Q: What does PBEsol give for Cd1 Se1 Te1 Zn1 (P3m1) (biaxial ε_∥ = -4.5%, (0001) plane) (remark: without LO-TO splitting)?
A: The top zone-centre optical mode is 233 cm-1.

Task: estimate the PET-OMAD-S (machine-learned potential) result for Hf1 P2 Si2 Ta1 (P4mm) (remark: without LO-TO splitting).
Answer: top zone-centre optical mode 420 cm-1

Q: What does PET-MAD-S 1.6 (machine-learned potential) give for Cd3 S4 Te1 Zn2 (R3m) (remark: without LO-TO splitting)?
A: The top zone-centre optical mode is 328 cm-1.

Task: estimate the PBEsol result for Cu1 Ni1 Sn4 (R-3m) (remark: without LO-TO splitting).
Answer: top zone-centre optical mode 161 cm-1